Simulation summary

According to r2SCAN meta-GGA, tetragonal NaBaZrSbO6 (space group P4/nmm) has a volume per atom of 13.5 A^3/atom.
At the r2SCAN+rVV10, with faces that a learned potential relaxed and DFT didn't level, KPt2ZnGa2 (space group P4/nmm) shows an energy of formation of a 5 nm nanocrystal based on surface slabs optimised with an ML potential instead of DFT of -0.367 eV per atom.
At the r2SCAN meta-GGA level, cubic Ni7Si16 (space group Fm-3m) (NSP calculation) shows a volume per atom of 13.3 A^3/atom.
At the r2SCAN meta-GGA level, orthorhombic Y6ThSe8 (space group Cmmm) shows an E_form of -2.04 eV per atom.
At the r2SCAN+rVV10 level, the (112) face of orthorhombic VCrP (space group Pnma) shows a WF of 4.28 eV.
According to HSE06 hybrid DFT, orthorhombic LaYN2 (space group Pna2_1) has a theoretical minimum vertical gap between the valence and conduction bands of 2.89 eV and a theoretical electronic band gap Eg with SOC included of 2.85 eV.
According to r2SCAN meta-GGA, KAu3Hf2O6 (space group C2/m) has a volumetric mass density of 9.57 g/cm³ and a cohesive energy (E_coh) of 5.49 eV per atom.
At the r2SCAN meta-GGA level, tetragonal Cu2ZnSiTe4 (space group I-4) shows an elastic shear modulus of 28 GPa and a tensile modulus of 73 GPa.
According to r2SCAN meta-GGA, YScCu2 (space group Fm-3m) has a current spin polarization (I_maj − I_min)/(I_maj + I_min) of 0.00 %, a ħω_p (minimum over directions) of 4.93 eV, a maximum directional plasma frequency ωp,max of 4.93 eV, a ρ × λ of 11.4 10⁻¹⁶ Ω m², a (ρλ)_min (best transport axis) of 11.4 10⁻¹⁶ Ω m² and a resistivity–mean free path product along the least favorable axis of 11.4 10⁻¹⁶ Ω m².
At the r2SCAN+rVV10 level, monoclinic CuRhP2O7 (space group P2_1) shows a volumetric mass density of 4.46 g/cm³, an energy relative to competing phases of 66 meV atom⁻¹ and a cohesive energy (E_coh) of 5.10 eV per atom.
At the DFT (PBEsol) level, the (131) face of orthorhombic PdPtInPb (space group Cmcm) shows a γ_surf of 0.86 J/m^2.
According to r2SCAN meta-GGA, a neutral nitrogen vacancy in cubic YPa3N6 (space group Ia-3) (N-rich) has an E_f of 3.65 eV.